Within r2SCAN+rVV10, the reaction SnCl2(g) → SnCl2* (addition to dangling bonds; the Sn atom bridges the two sites) at the two atoms of one dimer (bare Ge and bare Ge) on clean Ge(001) 2×1 (slab model with a 2.56 nm² lateral cell) is found to have a zero-point correction to the reaction energy (from the separated reactants to the product) of 0.03 eV.